PET-OMat-S (machine-learned potential) run on W2Cu5Pt7Au2 (I-42m) finished: lowest optical phonon at the zone centre (negative if imaginary) = 57.85 cm⁻¹
MS-B86bl run on Sc6HfGeN (F-43m) finished: volume = 21 Å³/atom
SOGGA run on FeZnPb2O6 (R3), -1.5% [0001] uniaxial strain finished: density of states within about 0.2 eV of the Fermi level = 0.249 states/eV per atom, spin polarisation near the Fermi level = -42.15 %, largest spin moment on one atom = 3.705 μB
HSE run on CsNa2VO4 (I-42m) finished: density = 3.596 g/cm³, mean distance to the nearest neighbour = 2.037 Å, lattice constant a = 5.889 Å, lattice constant c = 7.825 Å, mean distance from the Cs site to its 8 nearest neighbours = 3.088 Å
rev-vdW-DF2 run on titanium trisulfide (P21/m), sheared by +1.5% between the [010] and [001] axes (remark: doubtful: the gap is so narrow that the bands may be inverted) finished: mean electron effective mass = 0.84 m_e
SevenNet-0 (machine-learned potential) run on CoAg2Cu (P4/mmm) finished: formation energy = 0.3 eV/atom
MACE-MPA-0 (machine-learned potential) run on Mo3Rh2Cu3 (R32) finished: volume = 14 Å³/atom
LDA run on NbW2CoAl2 (Pmma) finished: density of states within about 0.4 eV of the Fermi level = 0.804 states/eV per atom
LDA run on CrMnGe (P63/mmc) (remark: doubtful: it includes the strain energy of another functional's geometry) finished: formation energy = 0.0 eV/atom
GGA-PBEsol run on ordered YAs0.5Sb0.5 (P3m1) finished: density of states within about 0.4 eV of the Fermi level = 0.221 states/eV per atom, energy relative to the P63/mmc order = 35.16 meV/atom
HSE run on AlB3As4 (R3m), +1% [1-100] uniaxial strain finished: calculated band gap = 0.7 eV
LDA run on phosphorus trifluoride (P63mc), P = 4 GPa finished: volume = 12 Å³/atom
r²SCAN run on ScInB2O6 (R-3) finished: formation energy = -2.8 eV/atom
HSE run on Li3N (P6/mmm) finished: calculated band gap = 2.0 eV; vs experiment: band gap 2.2 eV (300 K)
HSE run on Hf2Pt2GaBi (P-4m2) finished: volume = 21 Å³/atom
MACE-MPA-0 (machine-learned potential) run on Fe7Pb (I4/mmm) finished: elastic constant C44 = 89.22 GPa, Poisson's ratio (Hill average) = 0.331, longitudinal speed of sound in a polycrystal = 4.952 km/s, transverse speed of sound in a polycrystal = 2.489 km/s, elastic Debye temperature = 351.1 K